Computed values

When substitutional Te on the Si sublattice at an anti-phase boundary on (110) in C1 Si1 (space group F-43m) (after in-plane rigid-body translation from the ideal configuration, in the 0 charge state) is calculated with r2SCAN (remark: not checked against measurements; the reference site may not be converged; the charge may not stay on the guest), the segregation energy (on the site nearest the fault plane, negative if bound) is -1.220 eV.
When Ga at a substitutional site next to In at a substitutional site in c-Si (charge -1, spin 1/2, about C3v symmetry, nucleus: Si with 4 Si at 2.35 to 2.36 Å, 7.94 Å from the atom with the most spin, mean of 3 alike) is calculated with HSE06, the net spin on the atom (in its Voronoi cell) is 0.012 electrons, the net s spin on the atom (in its PAW sphere) is 0.001 electrons and the net p spin on the atom (in its PAW sphere) is 0.004 electrons.
We ran DD-r2SCAN on Mo substituting for Hf in monoclinic HfO2 (space group P2_1/c) (net magnetization 0 μB (q = +2), 1 μB (q = +1)) (remark: such values missed their lab check) and found that its vertical emission energy if radiative (electron capture at charge +2) is 3.35 eV and its vertical photoionization energy (electron release from charge +1) is 5.29 eV.
When the recoil ejection of HCl from the surface of α-cristobalite SiO2(101) with 4.9 single silanols per nm², then modified (added HCl: 3.7 per nm²) (kick along the outward normal to the group HCl as a whole, which has no covalent bonds to the surface and whose Cl is outermost, 1.63 nm² cell at 0 K) is calculated with RPBE on r2SCAN geometries (remark: not checked against measurements), the frozen-atom removal energy (to take neutral HCl far away with every atom frozen) is 0.53 eV.
We ran detailed balance with unit sticking on r2SCAN+rVV10//rev-vdW-DF2 on Hacac adsorbed on Si-terminated MnP-type RhSi(011) (axes b < a < c) (Hacac: acetylacetone (enol)) (remark: the same calculation in rev-vdW-DF2 missed its lab check on binding energies) and found that its log10 of the desorption rate constant in s⁻¹ (200 °C) is 1.3, its log10 of the desorption rate constant in s⁻¹ (300 °C) is 4.3 and its log10 of the desorption rate constant in s⁻¹ (400 °C) is 6.3.
We ran RPBE//rev-vdW-DF2 on F3 O1 W1 (space group P2_12_12_1) (remark: not checked against measurements; open d shells are described poorly without a U) and found that its harmonic free energy of formation at 200 °C (from solid W and O2 gas at 1 bar and F2 gas at 1 bar) is -1.971 eV/atom, its harmonic free energy of formation at 300 °C (from solid W and O2 gas at 1 bar and F2 gas at 1 bar) is -1.906 eV/atom and its harmonic free energy of formation at 400 °C (from solid W and O2 gas at 1 bar and F2 gas at 1 bar) is -1.842 eV/atom.
We ran optB88-vdW//r2SCAN+rVV10 on RuO4 adsorbed on a full inhibitor layer of butanoic acid (bound by nPrCOOH + NH2* → C4H7O2* + NH3; 4.3 per nm²) on amorphous Si3N4 surface with 4.3 NH2 nm⁻² and 4.3 NH nm⁻² (lateral cell area: 1.16 nm²) (remark: not checked against measurements; one patch of a glass that a learned potential made; the slab has a lower form) and found that its molecular adsorption energy (negative if bound) is -0.65 eV.
When the +2 charge state of the peroxide created when holes self-trap in amorphous 5:1:3 In-Ga-Zn oxide (location: within a few Å of O (VBM site), original bonds: Zn 1.89 Å, In 2.07 Å, In 2.24 Å, In 2.24 Å) is calculated with r2SCAN (remark: a learned potential made the glass; not checked against measurements, and a related check on crystals missed; one site in one model; the holes would rather be in the valence band), the transition level below conduction band (+2/0) is 1.17 eV and the transition level above valence band (+2/0) is -0.30 eV.